Co<sub>2</sub>FeTi (space group Fm-3m, no. 225); r2SCAN; ρ: 7.46 g cm⁻³; energy relative to competing phases: 7 meV atom⁻¹; crystal binding energy relative to isolated atoms: 5.01 eV atom⁻¹; density of states at the Fermi level: 0.46 per eV per atom
CaZnO2 (space group R-3m); HSEsol; calculated E<sub>g</sub> (direct): 4.50 eV; ρ: 3.66 g cm⁻³; energy relative to competing phases: 206 meV atom⁻¹
ordered ZrSe<sub>1.5</sub>S<sub>1.5</sub> (space group Pm, no. 6); r2SCAN; magnetic moment per atom: 0.0 μB/atom
Cs2MgP2S6 (space group P21/c); r2SCAN+rVV10; bulk modulus B: 20 GPa